formula & symmetry & method & remark & ΔH$_{f}$ [eV/atom] \\
\hline
HfPtS4 & P2/m & DFT (LDA) & doubtful: it includes the strain energy of another functional's geometry & -1.03 \\
In2GaP2Sb & P3m1 & PET-MAD-S 1.6 (machine-learned potential) & - & -0.26 \\